Simulation summary

Q: What does r²SCAN+rVV10 give for Bi2 Ge5 Sn2 Te10 in R3m, No. 160?
A: The energy above competing phases is 36 meV/atom.

Task: estimate the r²SCAN+rVV10 result for Nb2O5 in C2/m.
Answer: energy above competing phases 45 meV/atom

Q: What does r²SCAN+D4 give for PCl4 in P21?
A: The energy above competing phases is 25 meV/atom.

Task: estimate the r2SCAN result for As1 Cu1 O5 Rh1 in C2/c, No. 15.
Answer: energy above competing phases 35 meV/atom

Q: What does r²SCAN+U give for KFe2OF5 in P4/mmm?
A: The energy above competing phases is 47 meV/atom.

Q: What does r²SCAN+U give for Fe1 Ni2 O6 Sb1 in R3, No. 146?
A: The energy above competing phases is 32 meV/atom.

Q: What does r2SCAN give for Au2 K1 Zn3 in P6/mmm, No. 191?
A: The energy above competing phases is 3 meV/atom and the states at Fermi level is 0.23 per eV per atom.

Q: What does r²SCAN+U give for Co1 F6 Sc1 in P21/c, No. 14?
A: The energy above competing phases is 13 meV/atom.

Q: What does r²SCAN+rVV10 give for Cr1 Mn2 N5 Ti2 in R3m, No. 160?
A: The energy above competing phases is 59 meV/atom and the cohesive energy is 5.65 eV/atom.

Task: estimate the r²SCAN+rVV10 result for Hf1 K2 Mg1 Se4 in P2/m, No. 10.
Answer: energy above competing phases 10 meV/atom

Q: What does r²SCAN+D4 give for (C3H3N3)2(I2) in P-1, No. 2?
A: The energy above competing phases is 309 meV/atom.

Q: What does r2SCAN give for NaTbO2 in C2?
A: The energy above competing phases is 15 meV/atom.